{"formula": "amorphous InGaZnO4 generated with a cooling rate of 270 K/ps", "case": "O atom (of a hydroxyl; neighbours Zn at 2.15 Å (which has 3 O), In at 2.18 Å (6 O), In at 2.37 Å (5 O); H at 0.977 Å; 0.98 Å from the defect) at interstitial H (charge -1; as a hydroxyl; nearest metals Ga at 2.4 Å, In at 2.5 Å, Zn at 2.5 Å, In at 2.8 Å and In at 2.8 Å)", "xc": "LAK ΔSCF on r²SCAN geometries", "remark": "a learned potential made the glass; metals trap two of the electrons, and in HSE06 such forms are almost never as stable as charge +1; includes a lasting rearrangement of the glass; without the cell's charged background, about 0.2 eV higher per unit of positive charge", "O 1s binding energy relative to the average for oxygen in the defect-free film [eV]": 1.08}
{"formula": "bare monoclinic HfO2(001)", "case": "O atom (bonded to C, and to Hf of the surface) of intact adsorbed acetic acid, coverage 0.95 per nm²", "xc": "PBEsol ΔSCF on r²SCAN+rVV10 geometries", "remark": "not checked against measurements; the surface is metastable, as it has a lower form; at best metastable, as a reacted form is lower; a bond of the surface opens", "O 1s binding energy shift relative to O bonded to C in gas-phase AcOH [eV]": -0.91}
{"formula": "amorphous Al2O3/amorphous SiO2 heterostructure", "case": "O atom (bonded to 2 Si at 1.60 to 1.61 Å with an angle of 150°; 2.4 Å from the defect's centre; 6.4 Å into the amorphous SiO2 from the interface) at an O vacancy (charge 0; 5.9 Å into the amorphous SiO2 from the interface) in a stack", "xc": "PBEsol ΔSCF on HSE06 geometries", "remark": "atoms' shifts narrowly missed their lab check; one small model of the interface; includes this model's interface dipole", "core-level shift (CLS) of O 1s from its mean binding energy inside the pristine (defect-free) amorphous Al2O3 [eV]": 0.44, "O 1s initial-state shift with respect to the average binding energy in the interior of the amorphous Al2O3 without the defect [eV]": 0.04, "O 1s CLS, screening part (ref. mean line inside defect-free a-Al2O3) [eV]": 0.40}
{"formula": "α-quartz SiO2", "sg": "P3221", "case": "Ga on Si's site next to P on Si's site, charge 0, atom: O with 1 P at 1.49 Å and 1 Ga at 1.90 Å, 1.5 Å from the defect", "xc": "r²SCAN ΔSCF", "remark": "such values missed their lab check", "O 1s core-electron binding energy shift (ΔCEBE) relative to the pristine lattice [eV]": 0.29, "O 1s initial-state CLS vs. defect-free bulk [eV]": 0.51, "final-state relaxation contribution to the O 1s BE shift from the perfect-lattice value [eV]": -0.22}
{"formula": "ordered Hf0.5Zr0.5O2", "sg": "Pc", "case": "silicon–oxygen complex (Si(Hf)–O(i)), polar orthorhombic phase, Hf and Zr in alternate (001) planes, charge -2, on the O site with 2 Hf at 2.04 to 2.13 Å and 1 Zr at 2.17 Å and the O site with 2 Zr at 2.03 to 2.16 Å and 1 Hf at 2.13 Å, atom: O with 1 Si at 1.66 Å, 1 Hf at 2.18 Å and 1 Zr at 2.24 Å, part of the defect", "xc": "PBEsol ΔSCF on r²SCAN geometries", "remark": "such values missed their lab check", "O 1s core-level binding energy shift relative to the average over O sites in the perfect crystal [eV]": -0.15}
{"formula": "monoclinic HfO2(001)/amorphous SiO2 stack", "case": "O atom (bonded to 2 Si at 1.61 to 1.62 Å with an angle of 129°; 4.8 Å from the defect's centre; 6.1 Å into the amorphous SiO2 from the interface) at interstitial H (charge -1; 5.2 Å into the amorphous SiO2 from the interface) in a stack", "xc": "HSE06 ΔSCF", "remark": "atoms' shifts narrowly missed their lab check; one small model of the interface; includes this model's interface dipole", "O 1s binding energy shift with respect to the average peak position within the monoclinic HfO2 without the defect [eV]": 1.08}
{"formula": "amorphous In-Zn oxide (In:Zn = 1:5)", "case": "O atom (neighbours Zn at 1.92 Å (which has 4 O), Zn at 1.98 Å (4 O), Zn at 2.01 Å (4 O), In at 2.25 Å (5 O)), defect-free, quenched sample 1", "xc": "LAK ΔSCF on r²SCAN geometries", "remark": "not checked against measurements; a learned potential made the glass", "O 1s binding energy relative to the average for oxygen in the defect-free film [eV]": 0.02}
{"formula": "zirconium silicate (ZrSiO4)", "sg": "I41/amd", "case": "hydrogen–hydrogen complex (H(i)–H(i)), charge 0, atom: O with 1 Si at 1.62 Å and 2 Zr at 2.23 to 2.29 Å, 1.9 Å from the defect", "xc": "HSE06 ΔSCF on r²SCAN geometries", "remark": "such values missed their lab check", "O 1s core-electron binding energy shift (ΔCEBE) relative to the pristine lattice [eV]": -0.36}